DFT results

compound & space group & method & cell volume per atom [Å³ per atom] \\
\hline
Sr3NiPt5 & Imma, No. 74 & r2SCAN meta-GGA & 19.4 \\